Computed values

compound; space group; method; shear modulus μ [GPa]; elastic modulus [GPa]
TiAg2; P-3m1; r2SCAN+D4; 29; 80